{"compound": "HfNb2N3", "space_group": "P-6m2", "system": "C incorporated on the N sublattice (C(N)) (site 1 of 3), substitution level 1/24", "method": "GGA-PBEsol", "energy of substitution [eV]": 1.53}
{"compound": "TlFeBr3(010) slab", "space_group": "Pnma", "system": "5.7 Å thin film", "method": "GGA-PBEsol", "surface energy [J m⁻²]": 0.08}
{"compound": "Ba2InPbP(010) slab", "space_group": "P2_1/m", "system": "4.7 Å thin film", "method": "r²SCAN", "average distance from each atom to its closest neighbor [Å]": 2.852, "slab thickness between the outermost nuclei [Å]": 3.479, "minimum interatomic distance [Å]": 2.522}
{"compound": "ZrV2Mn", "space_group": "Immm", "method": "MACE-MPA-0 (machine-learned potential)", "G_Hill [GPa]": 34.52, "Hill Young's modulus E_H [GPa]": 96.03, "Voigt-Reuss-Hill Poisson ratio ν_VRH": 0.391, "longitudinal wave velocity of the polycrystalline aggregate [km s⁻¹]": 5.251, "polycrystalline transverse sound velocity [km s⁻¹]": 2.220, "elastic-constant Debye temperature T_D [K]": 305.1}
{"compound": "Y4AsPSe2", "space_group": "P2/m", "system": "neutral missing Y atom (V(Y)) (next to 1 As, 2 P and 3 Se), 32-atom simulation cell, with respect to the elemental phases", "method": "rev-vdW-DF2", "remark": "doubtful: it includes the strain energy of another functional's geometry", "defect formation enthalpy ΔH_f [eV]": 3.00}
{"compound": "MgHgZnTe3", "space_group": "Cm", "method": "HSE", "calculated largest energy gap near the Fermi level [eV]": 1.611, "calculated HOMO-LUMO energy gap ΔE_HL [eV]": 1.611}
{"compound": "MgBi2O6", "space_group": "P4_2/mnm", "system": "Cr incorporated on the Bi sublattice (Cr(Bi)), substitution level 1/8", "method": "PBEsol+U", "calculated HOMO-LUMO energy gap ΔE_HL [eV]": 0.000}
{"compound": "Pb2SnS2Te(11-20) slab", "space_group": "P-3m1", "system": "4.3 Å thin film", "method": "HSE", "ionization energy [eV]": 5.16}
{"compound": "Ti7Mn2(001) slab", "space_group": "C2/m", "system": "17.9 Å thin film", "method": "GGA-PBEsol", "work function Φ [eV]": 3.69}
{"compound": "LiSbO3(11-20) slab", "space_group": "R-3c", "system": "7.8 Å thin film", "method": "MGGAC", "ionization energy [eV]": 7.92}
{"compound": "La2Cu3Ga4Al", "space_group": "P-4m2", "system": "neutral Cu vacancy (4-fold site), 30-atom cell", "method": "r²SCAN", "average outward displacement of the defect's nearest neighbors [Å]": 0.078, "maximum atomic displacement in the host lattice [Å]": 0.159}
{"compound": "In3Se(10-10) slab", "space_group": "R-3m", "system": "4.5 Å thin film", "method": "r²SCAN", "surface energy [J m⁻²]": 0.37}
{"compound": "CoPt2(100) slab", "space_group": "I4/mmm", "system": "5.4 Å thin film", "method": "vdW-DF-cx", "density of electronic states g(E) within roughly 0.2 eV on either side of the Fermi level [states/eV per atom]": 1.168, "spin polarisation near the Fermi level [%]": -40.76, "largest single-site spin moment (m_max) [μB]": 2.095}
{"compound": "Pd6Zn2B", "system": "(111) film, about 9 Å thick (on the ordered crystal's own axes), with Pt for the outermost Pd", "method": "v2-sregTM", "remark": "doubtful", "density of electronic states g(E) within roughly 0.2 eV on either side of the Fermi level [states/eV per atom]": 0.490}
{"compound": "NaZnCdInS4", "space_group": "Cm", "method": "GGA-PBEsol", "enthalpy of formation [eV/atom]": -0.72}
{"compound": "Mg4YCu2", "space_group": "R-3m", "system": "neutral Y vacancy, 28-atom cell", "method": "r²SCAN", "density of electronic states g(E) within roughly 0.4 eV on either side of the Fermi level [states/eV per atom]": 0.437}
{"compound": "TaV3Mn4Co8", "space_group": "Pm-3m", "method": "MACE-MPA-0 (machine-learned potential)", "atomic volume [A^3/atom]": 12.4}
{"compound": "ordered NaCdAs0.25P0.75", "space_group": "P-43m", "method": "HSE", "enthalpy of formation [eV/atom]": -0.37}
{"compound": "La2Pd3InSi4", "space_group": "P-4m2", "system": "Cu incorporated on the Pd sublattice (Cu(Pd)) (5-fold site), substitution level 1/12", "method": "GGA-PBEsol", "density of electronic states g(E) within roughly 0.4 eV on either side of the Fermi level [states/eV per atom]": 0.331}
{"compound": "Ga7P3As2Sb2", "space_group": "Cm", "method": "mBEEF", "calculated HOMO-LUMO energy gap ΔE_HL [eV]": 0.000}
{"compound": "BaGa2Te4", "space_group": "Cccm", "method": "PBE0", "calculated electronic band gap [eV]": 1.93}
{"compound": "Cs2SCl4Br2(101) slab", "space_group": "I4/mmm", "system": "11.9 Å thin film", "method": "HSE", "surface energy [J m⁻²]": 0.06}
{"compound": "MgRhSi2", "space_group": "Cmcm", "system": "neutral missing Si atom (V(Si)), 32-atom simulation cell, with respect to the elemental phases", "method": "r2SCAN+SOC", "remark": "doubtful: it includes the strain energy of another functional's geometry", "defect formation enthalpy ΔH_f [eV]": 1.31}
{"compound": "Cs2TlSb", "space_group": "P2_1/m", "method": "GGA-PBEsol", "remark": "without LO-TO splitting", "highest optical phonon frequency at Γ [cm^-1]": 117}